In2AlSb3 (P3m1) by rSCAN (remark: doubtful: it includes the strain energy of another functional's geometry) -> E_f -0.24 eV per atom
CGe2O2 (I-4m2), -3% (001) biaxial strain by mBJ -> calculated minimum direct energy gap 3.275 eV
CoNi6Cu (P4/mmm), +0.8% uniaxial strain along [001] by PBE -> near-Fermi-level density of states (DOS, window half-width ≈ 0.2 eV) 1.151 states/eV per atom, spin polarization near E_F -70.86 %, max. atomic spin moment m_s 1.774 Bohr magnetons
Al2As3Ga (I-4m2), -1% (001) biaxial strain by MACE-MPA-0 (machine-learned potential) -> cell volume per atom 23.3 Å³/atom
NbO8V3 (Cm) by PBEsol -> net spin moment 0.33 μ_B/atom
Pb6S2Se3Te (P2) by PBEsol -> E_f -0.50 eV per atom
Cu3Ni2 (C2/m), -2% (001) biaxial strain by PBE -> strain energy per atom 7.553 meV per atom, mean in-plane stress σ_∥ (positive = tensile) -5.069 GPa
AlGaO3 (R32), +3% [11-20]/[1-100] shear strain by PBEsol (remark: doubtful) -> m_h* (harmonic average over directions) 1.686 m_0